F occupying the oxygen site in amorphous 1:3:2 In-Ga-Zn oxide, at an O site originally bonded to Ga at 1.87 Å, In at 2.07 Å, In at 2.07 Å by HSE06 (relaxed in HSE06) (remark: a learned potential made the glass; not checked against measurements; one site in one model) => Fermi level, counted upwards from the conduction band minimum, at which the ion takes two electrons and parts into a neutral O vacancy and a distant ion (charge +1) 0.08 eV